aqueous cleavage of the Si-Si bond of SiH-Si at a corner of a ten-atom cage cut from silicon and capped with H, as on a (111) face (a cluster model of silicon) by water (helped by H3PO4), 3 further explicit waters, etchant at 1 mol/L, a second alternative to the lowest path found, direct path with no adduct | ωB97M-V/SMD//B3LYP-D4 (remark: this method missed its lab check) | ΔG‡ at 25 °C (maximum rise in G from the reactants or any prior minimum) 169.0 kJ mol⁻¹
polar o-phase (Pca21) HfO₂ (100) film with 6 layers of metal ions and vacuum on both sides, polar c axis, 1 O adsorbed as peroxide per 25 Å² cell on each surface | r2SCAN on r2SCAN+rVV10 geometries (remark: not checked against measurements; the bare film is only metastable) | adsorption energy per O atom as peroxide, relative to the bare film and O₂ (negative if favorable) 0.087 eV
normal spinel magnesium aluminium oxide, zinc at an interstitial site | DFT-r2SCAN | distance between Zn and its nearest neighbor O in the 0 charge state 1.88 Å | distance between Zn and its nearest neighbor O in the -2 charge state 2.02 Å
Mn diffusion along the coincidence interface of Cu(001) with TiN(001), commensurate 13:9 interface supercell, rotated 33.7°, TiN strained 1.5%/1.5% | DFT-r2SCAN (remark: this method missed its lab check; an idealized interface) | segregation energy referenced to the solute's lowest-energy site in bulk Cu (negative values favor segregation) -0.49 eV